Computed values

| Crystal | Space group | Case | Method | Remark | Result |
|---|---|---|---|---|---|
| iridium oxide | P4₂/mnm, no. 136 | vacancy-mediated Ca diffusion, occupying the Ir lattice site, associated with a missing Ir atom | r2SCAN | a structure wasn't relaxed in its final electronic state | QTAIM (Bader) net atomic charge of Ca at the saddle point 1.60 e; local magnetic moment on Ca in the transition state 0 μ_B; defect relaxation volume in the saddle-point configuration 9.6 Å3; shortest Ca-O interatomic distance at the saddle point 2.17 angstrom |
| tantalum nitride | P-6m2, no. 187 | Ca at the Ta position | r2SCAN | a structure wasn't relaxed in its final electronic state | partial charge on calcium from Bader analysis 1.22 e; Ca magnetic moment 0.05 μ_B; trace of the relaxation volume tensor 4.2 Å3; shortest calcium-nitrogen distance 2.32 angstrom; shortest calcium-tantalum distance 2.88 angstrom |
| Nb₄N₃ (niobium nitride) | I4/mmm, no. 139 | vacancy-mediated Ca diffusion, occupying the Nb lattice site, associated with a missing Nb atom | r2SCAN | - | Bader charge of Ca in the lowest-energy configuration 1.29 e; μ(Ca) in the lowest-energy state 0 μ_B; relaxation volume in the lowest-energy state 1.7 Å3; d_min(Ca-N) in the lowest-energy configuration 2.28 angstrom |
| 1T-HfSe₂ monolayer, free-standing, with adjacent upper-face and lower-face Se vacancies at minimum separation and one Ca atom | - | at its adsorption site | r2SCAN+rVV10 | - | atoms-in-molecules (AIM) charge on Ca 1.37 e; r_min(Ca–Se) 2.79 angstrom; r_min(Ca–Hf) 3.37 angstrom |